Calculated properties

Si4CSn3 (Pmm2) (-1% biaxial strain in the (001) plane) was studied in DFT (PBEsol), where its average volume per atom equals 21.3 Å³ per atom.
Within PET-OMat-S (machine-learned potential), YPt2Si (P63/mmc) is found to have a B0 of 135 GPa.
Within DFT (r2SCAN), VTiN2 (C2/m, monoclinic) (+1.5% uniaxial deformation along [001], cell otherwise fixed) is found to have a calculated electronic band gap of 0.00 eV.
Mg5Zr4 (I4/mmm) (+1% biaxial strain in the (110) plane) was studied in DFT (r2SCAN), where its lattice strain perpendicular to the (110) planes equals -1.037 %.